DFT results

PBEsol run on tetragonal Y₂RuZnC (space group No. 123), +2% biaxial strain parallel to (100) finished: density of states N(E) averaged over approximately EF ± 0.2 eV = 0.324 states/eV per atom, strain energy = 15.35 meV per atom, average in-plane stress (tensile positive) = 6.379 GPa
BEEF-vdW run on LaTiNi2Ge2 (space group P-3m1) finished: formation enthalpy = -0.7 eV/atom
PBEsol run on cubic YPd₂ (space group No. 227) (remark: doubtful: two programs disagree under PBEsol) finished: formation enthalpy = -0.8 eV/atom
HSE06+D3 run on ZrTiSnS6 (space group R3), +1% biaxial strain in the (0001) plane finished: cell volume per atom = 23 Å³/atom
DD-r²SCANH run on thiourea (CH4N2S) phase VI (space group Pnma), at 1 GPa finished: computed Eg (direct) = 5.878 eV
HSE06 run on rhombohedral Cd₂Ga₂O₅ (space group No. 160) finished: computed Eg (direct) = 1.353 eV
SCAN run on ZrNi2Zn3 (space group P6/mmm) (remark: doubtful: the average over energy may be far from the value at the Fermi level itself, and can even change the other way) finished: density of states N(E) averaged over approximately EF ± 0.2 eV = 0.652 states/eV per atom
HSE06 run on stannite Cu₂HgGeS₄ (space group No. 121), -3% biaxial strain parallel to (110) finished: lattice parameter a = 5.504 Å, unit-cell parameter c = 10.28 Å, ρ = 5.644 g/cc, mean NN distance = 2.278 Å, smallest first-neighbour distance of mercury = 2.526 Å, maximum first-shell Hg–neighbour separation r_max = 2.555 Å [measured: unstrained Cu2HgGeS4 (stannite, I-42m): a = 5.49, c = 10.55 Å (300 K); unstrained Cu2HgGeS4 (tetragonal, low-temperature modification, I-42m): density = 5.5339 g/cm³ (X-ray density)]